1. RhBiS2 in No. 166: HSE06 hybrid DFT formation energy from the elements -0.53 eV atom⁻¹
2. CuIn4 in No. 125, (001) surface plane, film 5.8 angstroms in thickness: SG4 (remark: doubtful: it includes the strain energy of another functional's geometry) surface energy σ 0.50 J/m²
3. K2LiGaAs2 in No. 64: HSE06 hybrid DFT (remark: doubtful: it includes the strain energy of another functional's geometry) formation energy from the elements -0.67 eV atom⁻¹
4. YSc2N3 in No. 63, substitutional S impurity at the N site (S_N) (next to 4 Sc and 1 Y), substitution level 1/18: DFT (PBEsol) substitution energy E_sub 0.84 eV
5. MnGa12 in Im-3, Co substituting for Mn, 1 in 4: DFT (PBEsol) (remark: doubtful: two programs disagree under PBEsol) net spin magnetic moment per cell 0.431 μB, maximum local spin moment 1.886 μB
6. CrRh2, (001) film, thickness t ≈ 11 Å: DFT (PBEsol) calculated energy band gap 0.00 eV
7. Hf6Zr2CN7 in No. 47, substitutional O impurity at the N site (O_N) (site 5 of 5), substitution level 1/14: DFT (PBEsol) substitution energy E_sub -1.02 eV
8. BaSr2Sc2O6 in No. 139, (101) surface plane, film 4.0 angstroms in thickness: SCAN+rVV10 (remark: doubtful: it includes the strain energy of another functional's geometry) surface energy σ 0.90 J/m²
9. FrVTe2 in No. 15, (001) surface plane, film 11.3 angstroms in thickness: HSE06 hybrid DFT (remark: doubtful) valence band maximum below the vacuum level 4.55 eV
10. KIrSe2 in No. 166, (11-20) surface plane, film 9.7 angstroms in thickness: DFT (PBEsol) calculated energy band gap 0.18 eV
11. Ta10Ge5Si in No. 22, substitutional vanadium impurity at the Ta site (4-fold site), substitution level 1/20: DFT (PBEsol) substitution energy E_sub -0.22 eV
12. NbRh5Si in No. 123, neutral interstitial N atom (N_i), vs. pure elements, 28 atoms/cell: r2SCAN meta-GGA defect formation enthalpy ΔH_f 0.39 eV